Calculated properties

RPBE predicts that CH₂ on an otherwise clean Cu(111) surface (associative (non-dissociative) adsorption at 1.14 nm⁻²) has a closest bonding distance of adsorbate C to surface Cu of 2.00 angstrom.